Computed values

| Formula | Symmetry | System | Functional | Result |
|---|---|---|---|---|
| Fr1 K2 Nb1 O4 | No. 121 | (100) slab, film thickness 9.7 Å | r²SCAN | computed smallest direct gap 3.494 eV |
| Cu1 Hf1 Mo1 Ti1 | No. 99 | neutral missing Hf atom, 32-atom simulation cell | GGA-PBEsol | density of states within about 0.4 eV of the Fermi level 0.911 states/eV per atom |